Mo<sub>2</sub>Nb<sub>2</sub>O<sub>11</sub> in R-3m, at the lattice parameters of V<sub>2</sub>Mo<sub>2</sub>O<sub>11</sub> / LDA+U / conduction-band effective mass: 0.58 m_e
GaW<sub>4</sub>Se<sub>8</sub> in F-43m / SevenNet-l3i5 (machine-learned potential) / G<sub>VRH</sub>: 30.46 GPa / VRH-averaged elastic modulus E: 81.22 GPa / elastic stiffness c11: 117.4 GPa / elastic stiffness c12: 63.17 GPa / elastic stiffness c44: 32.93 GPa / isotropic Poisson ratio (VRH): 0.333
Mg2Zn in R32 / MACE-MPA-0 (machine-learned potential) / energy per atom referenced to the P-6m2 structure: 1.88 meV/atom
HfWO5 in Pmn21, +0.5% biaxial strain in the (010) plane / DFT (PBEsol) / total energy per atom referenced to zero strain: 0.746 meV/atom / average in-plane stress (σ<sub>xx</sub> + σ<sub>yy</sub>)/2 (tensile > 0): 2.000 GPa
HgCaOS in P6<sub>3</sub>mc / mBJ / conduction-band effective mass: 0.34 m_e
Zn<sub>3</sub>CuO<sub>4</sub> in P3m1, at the lattice parameters of CdZn<sub>3</sub>O<sub>4</sub> / PBE+U+D3(BJ) (remark: doubtful: the run may have ended in a false, metastable or unconverged electronic or spin state) / net magnetization: 0.00 μB/atom
Ga<sub>2</sub>MnRu in P4/mmm, P = 6 GPa / r2SCAN meta-GGA (remark: doubtful) / net magnetization: 0.78 μB/atom
NiPdGeSi in Pm, uniaxially strained by -2% along [100] / r2SCAN meta-GGA / longest Pd–neighbour distance in the first coordination sphere: 2.986 Å / mean transverse normal strain: 0.761 %
ordered HfS<sub>0.25</sub>Se<sub>1.75</sub> in Cm, (100) in-plane biaxial strain of +2.4% / PBE+D3(BJ) / average volume per atom: 24.8 Å³/atom
CuLi<sub>2</sub>RbS<sub>2</sub> in P-6m2 / DFT (PBEsol) / heat of formation: -0.33 eV atom⁻¹
NbHfY<sub>2</sub>O<sub>7</sub> in Cm / MACE-MPA-0 (machine-learned potential) / average volume per atom: 13.8 Å³/atom
GeSi<sub>11</sub> in Cm / DFT (PBE) / heat of formation: 0.01 eV atom⁻¹